Computed values

hybrid DFT (HSE06) gives Re on Zn's site in wurtzite ZnO (space group P63mc) (charge +2, spin 3/2, about Cs symmetry, nucleus: Zn with 4 O at 1.94 to 1.99 Å, 3.55 Å from the atom with the most spin, mean of 2 alike) a ⁶⁷Zn quadrupolar coupling constant C_Q of 13.6 MHz, a nuclear quadrupole coupling asymmetry η of 0.04, a net spin within the atom's Voronoi cell of 0.014 electrons, an atomic s spin population ρ_s (PAW sphere) of 0.005 electrons, a PAW-sphere p spin population of the atom of 0.005 electrons and a d-orbital spin population in the atom's PAW sphere of 0.003 electrons.